First-principles data

rev-vdW-DF2 run on bilayer of MoSiGeN4 (N-Si-N-Mo-N-Ge-N from the bottom) on MoSiGeN4 (N-Ge-N-Mo-N-Si-N from the bottom) in AbBcBbA AcCbCcA stacking, stacking order: bottom → top, anions: uppercase (remark: not checked against measurements) finished: total energy minus that of the AbBcBbA BaAcAaB stacking = 84.97 meV per unit cell, d_int (distance between the layers' facing atomic planes) = 3.489 angstrom
r2SCAN+rVV10 run on bilayer of WSiGeN4 (N-Ge-N-W-N-Si-N from the bottom) on MoSi2N4 with its upper layer shifted 1/6 of the cell's long diagonal from AbBcBbA AcCbCcA stacking, sites lettered from the bottom, anions in capitals, strained to a common lattice, AbBcBbA BaAcAaB is at 1/3 (remark: not checked against measurements) finished: total energy minus that of the AbBcBbA BaAcAaB stacking = 55.05 meV per unit cell, d_int (distance between the layers' facing atomic planes) = 3.153 angstrom, ΔV (top vacuum − bottom vacuum) = 561.3 mV